Q: What does r2SCAN+SOC give for Hf2ScRu4In (space group P2/m)?
A: The density of states N(E) averaged over approximately EF ± 0.4 eV is 0.587 states/eV per atom.

Q: What does PET-OMAD-S (machine-learned potential) give for the Al2B2N3As (010) surface (space group Cm) (6.6 Å thick)?
A: The surface energy is 1.1 J m-2.

Q: What does hybrid DFT (HSE06) give for a (001) film of Ti3SiC (about 12 Å thick (on the ordered crystal's own axes), with Ta for the outermost Ti)?
A: The calculated energy gap is 0.0 eV.

Q: What does optB86b-vdW give for ScAlN2 (space group P-4m2)?
A: The shear modulus (VRH average) is 58.53 GPa, the E_Hill is 157.2 GPa, the AlN–ScN mixing energy (F-43m endmembers as reference) is 103.8 meV/atom, the Poisson's ratio (Voigt–Reuss–Hill average) is 0.343, the polycrystalline longitudinal sound velocity is 8.560 km s⁻¹ and the aggregate shear-wave velocity VS is 4.188 km s⁻¹.

Task: estimate the DFT (r2SCAN) result for substitutional Ir on the Pt site in NbPtSi (space group Pnma) (on 1 of 8 sublattice sites).
Answer: substitution energy E_sub -0.2 eV

Q: What does hybrid DFT (HSE06) give for the BaHOBr (010) surface (space group Pnma) (6.5 Å thick)?
A: The calculated energy gap is 5.2 eV.

Task: estimate the DFT-LDA result for the (100) surface of Cs2TeCl4Br2 (space group I4/mmm) (15.1 Å film).
Answer: E_vac − E_CBM 4.1 eV

Task: estimate the DFT (r2SCAN) result for Ca3Cu3P2Sb (space group P-62m).
Answer: lattice parameter a 6.815 Å, lattice parameter c 4.224 Å, ρ 4.834 g/cm^3, average nearest-neighbor distance 2.692 Å and mean nearest-neighbour (NN) distance of phosphorus for a coordination number of 9 2.791 Å

Q: What does SOGGA give for a neutral Te vacancy defect (site 2 of 2) in Pt3SeTe5 (space group P31m) (27-atom cell, μi = μi(pure element)) (remark: doubtful: it relaxed to a cell whose proportions differ from the given one's by over 8%)?
A: The defect formation energy is 2.2 eV.

Task: estimate the hybrid DFT (HSE06) result for Pd5Ag3 (space group Cmmm).
Answer: bulk elastic modulus 136 GPa

Task: estimate the DFT (PBEsol) result for ScHfIrPd (space group F-43m).
Answer: density of states N(E) averaged over approximately EF ± 0.4 eV 0.657 states/eV per atom

Q: What does hybrid DFT (HSE06) give for Ti4FeZn (space group P4/mmm)?
A: The calculated energy gap is 0.0 eV.

Task: estimate the DFT (r2SCAN) result for the Hf2Zr3Rh3 (100) surface (space group Immm) (6.8 Å thick) (remark: doubtful: it includes the strain energy of another functional's geometry).
Answer: surface energy 2.1 J m-2

Q: What does DFT (r2SCAN) give for a neutral Si vacancy defect (next to 4 Si) in Si4Ge3Sn (space group Amm2) (32-atom supercell)?
A: The mean radial displacement of the defect's first coordination shell (positive outward) is -0.625 Å and the maximum atomic displacement in the host lattice is 2.453 Å.

Q: What does hybrid DFT (HSE06) give for the Sc2Pt4AlSi (010) surface (space group Amm2) (7.1 Å thick) (remark: doubtful: it includes the strain energy of another functional's geometry)?
A: The surface energy is 1.9 J m-2.

Task: estimate the DFT (r2SCAN) result for the Cu7Al6 (10-11) surface (space group R-3m) (12.4 Å thick).
Answer: density of states N(E) averaged over approximately EF ± 0.2 eV 0.265 states/eV per atom

Q: What does r2SCAN+SOC give for the Hf3ZrCN2 (11-20) surface (space group R3m) (8.0 Å thick)?
A: The density of states N(E) averaged over approximately EF ± 0.2 eV is 0.483 states/eV per atom.

Task: estimate the hybrid DFT (HSE06) result for Zr10FeSb5 (space group C2).
Answer: density of states N(E) averaged over approximately EF ± 0.4 eV 0.543 states/eV per atom and largest on-site spin moment 3.161 Bohr magnetons

Task: estimate the DFT (r2SCAN) result for Co4BC (space group Fdd2).
Answer: ρ 7.919 g/cm^3, average nearest-neighbor distance 1.884 Å, lattice parameter a 8.228 Å, unit-cell parameter b 8.970 Å, lattice parameter c 5.877 Å and mean nearest-neighbour (NN) distance of carbon for a coordination number of 6 1.893 Å

Q: What does DFT (r2SCAN) give for substitutional Br on the Cl site in Ag2ClF2 (space group Fddd) (on 1 of 6 sublattice sites)?
A: The substitution energy E_sub is 0.2 eV.

Q: What does DFT (PBEsol) give for Rb2Na2Cu2SbP (space group Pm) (remark: doubtful: the gap is so narrow that the bands may be inverted)?
A: The effective mass of electrons is 0.23 m0.

Q: What does DFT (PBEsol) give for Hf2TaNb3N6 (space group P3m1)?
A: The density of states N(E) averaged over approximately EF ± 0.4 eV is 0.276 states/eV per atom.

Q: What does BEEF-vdW give for Co6Cu2AgAl6 (space group Fmmm)?
A: The density of states N(E) averaged over approximately EF ± 0.4 eV is 0.702 states/eV per atom, the DOS spin polarization near EF is -49.27 % and the largest on-site spin moment is 1.224 Bohr magnetons.

Q: What does DFT (r2SCAN) give for the ThPd2Ge2 (100) surface (space group I4/mmm) (6.4 Å thick)?
A: The density of states N(E) averaged over approximately EF ± 0.2 eV is 0.593 states/eV per atom.